Simulation summary

r²SCAN+SOC gives free holes in KH$_{4}$C$_{2}$PO$_{6}$ (space group #4) (remark: The holes are so heavy that they may hop rather than move in bands, which the calculation assumes) a Seebeck coefficient at 300 K and a carrier concentration of 1e+18 cm⁻³ of 758 μV K⁻¹, a Seebeck coefficient at 300 K and a carrier concentration of 1e+19 cm⁻³ of 560 μV K⁻¹, a Seebeck coefficient at 300 K and a carrier concentration of 1e+20 cm⁻³ of 362 μV K⁻¹ and a Seebeck coefficient at 300 K and a carrier concentration of 1e+21 cm⁻³ of 165 μV K⁻¹.

r²SCAN+SOC predicts that electrons in PbTaF7 (space group P21/m) has a Seebeck coefficient at 300 K and a carrier concentration of 1e+18 cm⁻³ of -622 μV K⁻¹, a Seebeck coefficient at 300 K and a carrier concentration of 1e+19 cm⁻³ of -425 μV K⁻¹, a Seebeck coefficient at 300 K and a carrier concentration of 1e+20 cm⁻³ of -233 μV K⁻¹ and a Seebeck coefficient at 300 K and a carrier concentration of 1e+21 cm⁻³ of -78 μV K⁻¹.

r²SCAN+SOC gives free holes in filled skutterudite Fe$_{4}$CeP$_{12}$ (remark: The undoped crystal's own electrons and holes change the coefficient by 10 μV/K or more up to 10¹⁹ per cm³ at 600 K and up to 10²⁰ at 900 K, and the second set's often at heavier doping and lower temperature too. Those values hang on the gap, and on giving electrons and holes the same relaxation time. r2SCAN usually makes a gap too narrow) a Seebeck coefficient at 300 K and a carrier concentration of 1e+18 cm⁻³ of 498 μV K⁻¹, a Seebeck coefficient at 300 K and a carrier concentration of 1e+19 cm⁻³ of 304 μV K⁻¹, a Seebeck coefficient at 300 K and a carrier concentration of 1e+20 cm⁻³ of 141 μV K⁻¹ and a Seebeck coefficient at 300 K and a carrier concentration of 1e+21 cm⁻³ of 36 μV K⁻¹.

r²SCAN+SOC predicts that n-type conduction in PtSr$_{2}$TeO$_{6}$ (space group #12) has a Seebeck coefficient at 300 K and a carrier concentration of 1e+18 cm⁻³ of -685 μV K⁻¹, a Seebeck coefficient at 300 K and a carrier concentration of 1e+19 cm⁻³ of -486 μV K⁻¹, a Seebeck coefficient at 300 K and a carrier concentration of 1e+20 cm⁻³ of -290 μV K⁻¹ and a Seebeck coefficient at 300 K and a carrier concentration of 1e+21 cm⁻³ of -107 μV K⁻¹.

r²SCAN+SOC predicts that n-type conduction in Ba$_{3}$Si$_{2}$P$_{4}$ (space group #15) (remark: The undoped crystal's own electrons and holes change the coefficient by 10 μV/K or more up to 10¹⁸ per cm³ at 900 K, and the second set's often at heavier doping and lower temperature too. Those values hang on the gap, and on giving electrons and holes the same relaxation time. r2SCAN usually makes a gap too narrow. HSE06 gives these bands a gap of 1.24 eV) has a Seebeck coefficient at 300 K and a carrier concentration of 1e+18 cm⁻³ of -426 μV K⁻¹, a Seebeck coefficient at 300 K and a carrier concentration of 1e+19 cm⁻³ of -234 μV K⁻¹, a Seebeck coefficient at 300 K and a carrier concentration of 1e+20 cm⁻³ of -84 μV K⁻¹ and a Seebeck coefficient at 300 K and a carrier concentration of 1e+21 cm⁻³ of -35 μV K⁻¹.

r²SCAN+SOC gives holes in BaBOF3 (space group P21/c) (remark: The holes are so heavy that they may hop rather than move in bands, which the calculation assumes) a Seebeck coefficient at 300 K and a carrier concentration of 1e+18 cm⁻³ of 725 μV K⁻¹, a Seebeck coefficient at 300 K and a carrier concentration of 1e+19 cm⁻³ of 527 μV K⁻¹, a Seebeck coefficient at 300 K and a carrier concentration of 1e+20 cm⁻³ of 329 μV K⁻¹ and a Seebeck coefficient at 300 K and a carrier concentration of 1e+21 cm⁻³ of 135 μV K⁻¹.

r²SCAN+SOC predicts that n-type conduction in Al$_{4}$ZnO$_{7}$ (space group #15) has a Seebeck coefficient at 300 K and a carrier concentration of 1e+18 cm⁻³ of -380 μV K⁻¹, a Seebeck coefficient at 300 K and a carrier concentration of 1e+19 cm⁻³ of -192 μV K⁻¹ and a Seebeck coefficient at 300 K and a carrier concentration of 1e+20 cm⁻³ of -58 μV K⁻¹.

HSE06+SOC gives free holes in MgRb$_{2}$H$_{4}$ (space group #62) a Seebeck coefficient at 300 K and a carrier concentration of 1e+18 cm⁻³ of 656 μV K⁻¹, a Seebeck coefficient at 300 K and a carrier concentration of 1e+19 cm⁻³ of 458 μV K⁻¹, a Seebeck coefficient at 300 K and a carrier concentration of 1e+20 cm⁻³ of 262 μV K⁻¹ and a Seebeck coefficient at 300 K and a carrier concentration of 1e+21 cm⁻³ of 88 μV K⁻¹.

r²SCAN+SOC gives free holes in glauberite Na$_{2}$CaS$_{2}$O$_{8}$ (remark: The holes are so heavy that they may hop rather than move in bands, which the calculation assumes) a Seebeck coefficient at 300 K and a carrier concentration of 1e+18 cm⁻³ of 760 μV K⁻¹, a Seebeck coefficient at 300 K and a carrier concentration of 1e+19 cm⁻³ of 561 μV K⁻¹, a Seebeck coefficient at 300 K and a carrier concentration of 1e+20 cm⁻³ of 363 μV K⁻¹ and a Seebeck coefficient at 300 K and a carrier concentration of 1e+21 cm⁻³ of 166 μV K⁻¹.

HSE06+SOC predicts that n-type conduction in BiCa$_{3}$As (space group #59) has a Seebeck coefficient at 300 K and a carrier concentration of 1e+18 cm⁻³ of -459 μV K⁻¹, a Seebeck coefficient at 300 K and a carrier concentration of 1e+19 cm⁻³ of -278 μV K⁻¹, a Seebeck coefficient at 300 K and a carrier concentration of 1e+20 cm⁻³ of -160 μV K⁻¹ and a Seebeck coefficient at 300 K and a carrier concentration of 1e+21 cm⁻³ of -49 μV K⁻¹.

HSE06+SOC predicts that n-type conduction in TeF$_{4}$ (space group #19) has a Seebeck coefficient at 300 K and a carrier concentration of 1e+18 cm⁻³ of -610 μV K⁻¹, a Seebeck coefficient at 300 K and a carrier concentration of 1e+19 cm⁻³ of -414 μV K⁻¹, a Seebeck coefficient at 300 K and a carrier concentration of 1e+20 cm⁻³ of -231 μV K⁻¹ and a Seebeck coefficient at 300 K and a carrier concentration of 1e+21 cm⁻³ of -89 μV K⁻¹.

r²SCAN+SOC predicts that n-type conduction in ZnCaGe (space group #194) (remark: The undoped crystal's own electrons and holes change the coefficient by 10 μV/K or more up to 10²¹ per cm³ at 300 K, up to 10²¹ at 600 K and up to 10²¹ at 900 K, and the second set's often at heavier doping and lower temperature too. Those values hang on the overlap, and on giving electrons and holes the same relaxation time. r2SCAN can close a real gap. HSE06 gives these bands no gap) has a Seebeck coefficient at 300 K and a carrier concentration of 1e+18 cm⁻³ of -25 μV K⁻¹, a Seebeck coefficient at 300 K and a carrier concentration of 1e+19 cm⁻³ of -26 μV K⁻¹, a Seebeck coefficient at 300 K and a carrier concentration of 1e+20 cm⁻³ of -36 μV K⁻¹ and a Seebeck coefficient at 300 K and a carrier concentration of 1e+21 cm⁻³ of -60 μV K⁻¹.

r²SCAN+SOC predicts that n-type conduction in AlGaAsP (space group #160) has a Seebeck coefficient at 300 K and a carrier concentration of 1e+18 cm⁻³ of -490 μV K⁻¹, a Seebeck coefficient at 300 K and a carrier concentration of 1e+19 cm⁻³ of -295 μV K⁻¹, a Seebeck coefficient at 300 K and a carrier concentration of 1e+20 cm⁻³ of -121 μV K⁻¹ and a Seebeck coefficient at 300 K and a carrier concentration of 1e+21 cm⁻³ of -44 μV K⁻¹.

r²SCAN+SOC predicts that free holes in Zr$_{2}$BaF$_{10}$ (space group #15) (remark: The holes are so heavy that they may hop rather than move in bands, which the calculation assumes) has a Seebeck coefficient at 300 K and a carrier concentration of 1e+18 cm⁻³ of 778 μV K⁻¹, a Seebeck coefficient at 300 K and a carrier concentration of 1e+19 cm⁻³ of 580 μV K⁻¹, a Seebeck coefficient at 300 K and a carrier concentration of 1e+20 cm⁻³ of 381 μV K⁻¹ and a Seebeck coefficient at 300 K and a carrier concentration of 1e+21 cm⁻³ of 180 μV K⁻¹.

r²SCAN+SOC predicts that n-type conduction in BiLuO$_{2}$ (space group #166) (remark: The undoped crystal's own electrons and holes change the coefficient by 10 μV/K or more up to 10²¹ per cm³ at 300 K, up to 10²¹ at 600 K and up to 10²¹ at 900 K, and the second set's often at heavier doping and lower temperature too. Those values, of which some even have their sign reversed, hang on the overlap, and on giving electrons and holes the same relaxation time. r2SCAN can close a real gap. HSE06 gives these bands no gap) has a Seebeck coefficient at 300 K and a carrier concentration of 1e+18 cm⁻³ of -3 μV K⁻¹, a Seebeck coefficient at 300 K and a carrier concentration of 1e+19 cm⁻³ of -3 μV K⁻¹, a Seebeck coefficient at 300 K and a carrier concentration of 1e+20 cm⁻³ of -1 μV K⁻¹ and a Seebeck coefficient at 300 K and a carrier concentration of 1e+21 cm⁻³ of 1 μV K⁻¹.

HSE06+SOC predicts that n-type conduction in Hg$_{5}$Te$_{4}$Se (space group #160) has a Seebeck coefficient at 300 K and a carrier concentration of 1e+18 cm⁻³ of -50 μV K⁻¹, a Seebeck coefficient at 300 K and a carrier concentration of 1e+19 cm⁻³ of -97 μV K⁻¹ and a Seebeck coefficient at 300 K and a carrier concentration of 1e+20 cm⁻³ of -22 μV K⁻¹.

r²SCAN+SOC gives electrons in Ba3Al4O9 (space group P-1) a Seebeck coefficient at 300 K and a carrier concentration of 1e+18 cm⁻³ of -393 μV K⁻¹, a Seebeck coefficient at 300 K and a carrier concentration of 1e+19 cm⁻³ of -204 μV K⁻¹ and a Seebeck coefficient at 300 K and a carrier concentration of 1e+20 cm⁻³ of -64 μV K⁻¹.

HSE06+SOC predicts that free holes in elpasolite-type N$_{2}$H$_{8}$NaGaF$_{6}$ (remark: The holes are so heavy that they may hop rather than move in bands, which the calculation assumes) has a Seebeck coefficient at 300 K and a carrier concentration of 1e+18 cm⁻³ of 839 μV K⁻¹, a Seebeck coefficient at 300 K and a carrier concentration of 1e+19 cm⁻³ of 641 μV K⁻¹, a Seebeck coefficient at 300 K and a carrier concentration of 1e+20 cm⁻³ of 443 μV K⁻¹ and a Seebeck coefficient at 300 K and a carrier concentration of 1e+21 cm⁻³ of 245 μV K⁻¹.

r²SCAN+SOC predicts that n-type conduction in K$_{3}$SiTe$_{3}$ (space group #12) has a Seebeck coefficient at 300 K and a carrier concentration of 1e+18 cm⁻³ of -489 μV K⁻¹, a Seebeck coefficient at 300 K and a carrier concentration of 1e+19 cm⁻³ of -294 μV K⁻¹, a Seebeck coefficient at 300 K and a carrier concentration of 1e+20 cm⁻³ of -125 μV K⁻¹ and a Seebeck coefficient at 300 K and a carrier concentration of 1e+21 cm⁻³ of -31 μV K⁻¹.

r²SCAN+SOC gives free holes in Ga$_{4}$CdSb$_{4}$S (space group #160) (remark: The undoped crystal's own electrons and holes change the coefficient by 10 μV/K or more up to 10¹⁸ per cm³ at 600 K and up to 10¹⁹ at 900 K, and the second set's often at heavier doping and lower temperature too. Those values, of which some even have their sign reversed, hang on the gap, and on giving electrons and holes the same relaxation time. r2SCAN usually makes a gap too narrow. HSE06 gives these bands a gap of 0.55 eV) a Seebeck coefficient at 300 K and a carrier concentration of 1e+18 cm⁻³ of 297 μV K⁻¹, a Seebeck coefficient at 300 K and a carrier concentration of 1e+19 cm⁻³ of 118 μV K⁻¹ and a Seebeck coefficient at 300 K and a carrier concentration of 1e+20 cm⁻³ of 35 μV K⁻¹.

r²SCAN+SOC predicts that n-type conduction in HgCu$_{2}$GeTeS$_{3}$ (space group #8) (remark: The undoped crystal's own electrons and holes change the coefficient by 10 μV/K or more up to 10¹⁹ per cm³ at 600 K and up to 10¹⁹ at 900 K, and the second set's often at heavier doping and lower temperature too. Those values hang on the gap, and on giving electrons and holes the same relaxation time. r2SCAN usually makes a gap too narrow. HSE06 gives these bands a gap of 0.80 eV) has a Seebeck coefficient at 300 K and a carrier concentration of 1e+18 cm⁻³ of -194 μV K⁻¹, a Seebeck coefficient at 300 K and a carrier concentration of 1e+19 cm⁻³ of -99 μV K⁻¹ and a Seebeck coefficient at 300 K and a carrier concentration of 1e+20 cm⁻³ of -46 μV K⁻¹.

HSE06+SOC gives free holes in vacancy-ordered double perovskite Cs$_{2}$TeCl$_{6}$ a Seebeck coefficient at 300 K and a carrier concentration of 1e+18 cm⁻³ of 719 μV K⁻¹, a Seebeck coefficient at 300 K and a carrier concentration of 1e+19 cm⁻³ of 520 μV K⁻¹, a Seebeck coefficient at 300 K and a carrier concentration of 1e+20 cm⁻³ of 321 μV K⁻¹ and a Seebeck coefficient at 300 K and a carrier concentration of 1e+21 cm⁻³ of 117 μV K⁻¹.

r²SCAN+SOC gives n-type conduction in Au$_{2}$S (space group #224) a Seebeck coefficient at 300 K and a carrier concentration of 1e+18 cm⁻³ of -412 μV K⁻¹, a Seebeck coefficient at 300 K and a carrier concentration of 1e+19 cm⁻³ of -230 μV K⁻¹, a Seebeck coefficient at 300 K and a carrier concentration of 1e+20 cm⁻³ of -123 μV K⁻¹ and a Seebeck coefficient at 300 K and a carrier concentration of 1e+21 cm⁻³ of -43 μV K⁻¹.

r²SCAN+SOC predicts that n-type conduction in TiLi$_{4}$O$_{4}$ (space group #63) (remark: The electrons are so heavy that they may hop rather than move in bands, which the calculation assumes) has a Seebeck coefficient at 300 K and a carrier concentration of 1e+18 cm⁻³ of -759 μV K⁻¹, a Seebeck coefficient at 300 K and a carrier concentration of 1e+19 cm⁻³ of -561 μV K⁻¹, a Seebeck coefficient at 300 K and a carrier concentration of 1e+20 cm⁻³ of -363 μV K⁻¹ and a Seebeck coefficient at 300 K and a carrier concentration of 1e+21 cm⁻³ of -167 μV K⁻¹.